(2-1-12) trigonal TiSc4Ge3 surface (space group P-31m, No. 162); r2SCAN; vacuum work function 3.67 eV
Y3SnN (space group P63/mmc), (11-20) surface; r2SCAN; vacuum work function 3.47 eV
(010) orthorhombic Ga5CoK surface (space group Cmcm, No. 63), no spin; r2SCAN+rVV10; vacuum work function 3.40 eV
(001) orthorhombic AuMg2Y surface (space group Cmcm, No. 63); r2SCAN; vacuum work function 3.27 eV
(221) cubic CoReTa2 surface (space group Fm-3m, No. 225); r2SCAN; vacuum work function 4.12 eV
(0001) trigonal CuCaI surface (space group P-3m1, No. 164); r2SCAN; vacuum work function 4.31 eV
Cr2B (space group I4/mcm), (103) surface, no spin; r2SCAN; vacuum work function 4.52 eV; vs experiment: Cr2B (Fddd): work function = 2.46 eV (extrapolated to 0 K from linear high-temperature dependence)
B20 PtAl (space group P213), (201) surface; r2SCAN; vacuum work function 4.64 eV
(101) orthorhombic cobalt monoboride surface (space group Cmcm, No. 63); r2SCAN; vacuum work function 5.26 eV
(110) tetragonal CoNiN surface (space group P4/mmm, No. 123); r2SCAN; vacuum work function 4.65 eV
Zn2Ga7As9 (space group Imm2), (100) surface; r2SCAN; vacuum work function 5.38 eV
(0001) rhombohedral Zr3N2S2 surface (space group R-3m, No. 166); r2SCAN+D4; vacuum work function 5.75 eV
(22-1) monoclinic ThYSi2 surface (space group C2/c, No. 15); r2SCAN; vacuum work function 3.44 eV
(100) tetragonal Ni3Hf surface (space group I4/mmm, No. 139), no spin; r2SCAN; vacuum work function 4.28 eV
(20-23) hexagonal ScHoB4 surface (space group P6/mmm, No. 191); r2SCAN; vacuum work function 3.40 eV
(111) tetragonal Cu4Ac3Si4 surface (space group P-4m2, No. 115); r2SCAN; vacuum work function 3.29 eV
(010) orthorhombic Y4CsGe5 surface (space group Cmcm, No. 63); PBEsol; vacuum work function 1.51 eV
(102) tetragonal AlRe4Ta3 surface (space group I4/mmm, No. 139); r2SCAN; vacuum work function 4.31 eV
(110) tetragonal Fe4SiAs2 surface (space group I4/mcm, No. 140); r2SCAN; vacuum work function 5.01 eV
ScNi3 (space group P-4m2), (001) surface; r2SCAN; vacuum work function 4.50 eV
(211) tetragonal ZnNiP surface (space group P4/nmm, No. 129), no spin; r2SCAN; vacuum work function 4.77 eV
(10-10) hexagonal Al3CoSc2 surface (space group P6_3/mmc, No. 194); r2SCAN; vacuum work function 3.54 eV
Ni7In2GaN2 (space group Amm2), (010) surface, no spin; r2SCAN; vacuum work function 4.56 eV
PdAl3 (space group Cmcm), (010) surface; PBEsol; vacuum work function 4.56 eV